WC-type NbN [P-6m2], +1% biaxial strain in the (0001) plane, other dimensions held; r²SCAN; N(E) within ~0.2 eV of EF: 0.086 states/eV per atom; E(ε) − E(0): 5.330 meV/atom; direction-averaged in-plane stress σip (positive for tension): 7.782 GPa
SnS [P63/mmc]; LDA; N(E) within ~0.2 eV of EF: 0.214 states/eV per atom; mean magnitude of the group velocity on the Fermi surface: 6.846 10⁵ m/s; total-energy difference E − E_Pnma: 122.9 meV/atom
B2 CoHf [Pm-3m]; PBEsol (remark: not the ground state); N(E) within ~0.2 eV of EF: 1.086 states/eV per atom; mean magnitude of the group velocity on the Fermi surface: 4.064 10⁵ m/s; spin polarization ratio near the Fermi energy: -11.43 %; max. atomic spin moment ms: 0.298 μ_B
MnCoSeTe [P3m1], +1.5% uniaxial strain along [0001], other dimensions held; PBEsol; N(E) within ~0.2 eV of EF: 0.823 states/eV per atom; mean magnitude of the group velocity on the Fermi surface: 3.051 10⁵ m/s; spin polarization ratio near the Fermi energy: -10.76 %; max. atomic spin moment ms: 3.399 μ_B; E(ε) − E(0): 1.447 meV/atom; σ (uniaxial, tension positive): 1.802 GPa
LiCdPtSn [F-43m]; PBEsol; N(E) within ~0.2 eV of EF: 0.256 states/eV per atom; mean magnitude of the group velocity on the Fermi surface: 10.11 10⁵ m/s; VRH shear modulus G: 30.15 GPa; Hill-averaged Young's modulus: 82.20 GPa; single-crystal elastic constant C11: 115.2 GPa; single-crystal elastic constant C12: 92.39 GPa
MnHgSeTe [P3m1]; PBEsol (remark: not the ground state); N(E) within ~0.2 eV of EF: 0.199 states/eV per atom; mean magnitude of the group velocity on the Fermi surface: 2.479 10⁵ m/s; max. atomic spin moment ms: 4.203 μ_B
Ba2ZrNbO6 [P4/mmm]; LDA; N(E) within ~0.2 eV of EF: 0.256 states/eV per atom
L12 Ni3Pt [Pm-3m]; r²SCAN; N(E) within ~0.2 eV of EF: 1.225 states/eV per atom; spin polarization ratio near the Fermi energy: -75.55 %; VRH shear modulus G: 93.56 GPa; Hill-averaged Young's modulus: 246.4 GPa; single-crystal elastic constant C11: 321.7 GPa; single-crystal elastic constant C12: 175.3 GPa
ZrMoCN [P3m1]; PBEsol; N(E) within ~0.2 eV of EF: 0.690 states/eV per atom; mean magnitude of the group velocity on the Fermi surface: 3.250 10⁵ m/s
CSi7 [R3m]; r²SCAN; N(E) within ~0.2 eV of EF: 0.040 states/eV per atom
CuSe [P63mc]; PBE+D3(BJ); N(E) within ~0.2 eV of EF: 0.726 states/eV per atom; mean magnitude of the group velocity on the Fermi surface: 4.898 10⁵ m/s; total-energy difference E − E_P63/mmc: 19.75 meV/atom
TaWS3Se [P3m1], -2% biaxial strain in the (0001) plane; LDA; N(E) within ~0.2 eV of EF: 0.454 states/eV per atom
BiNbTe2 [P-3m1]; LAK; N(E) within ~0.2 eV of EF: 0.891 states/eV per atom; mean magnitude of the group velocity on the Fermi surface: 3.593 10⁵ m/s
Ru2MoSi6 [I4/mmm]; PBEsol; N(E) within ~0.2 eV of EF: 0.518 states/eV per atom
WIrO6 [P4/mmm], +1% biaxial strain parallel to (100); r²SCAN; N(E) within ~0.2 eV of EF: 0.405 states/eV per atom
LiAg2 [Fd-3m], +1% biaxial strain parallel to (001); PBE; N(E) within ~0.2 eV of EF: 0.325 states/eV per atom; E(ε) − E(0): 0.631 meV/atom; direction-averaged in-plane stress σip (positive for tension): 0.589 GPa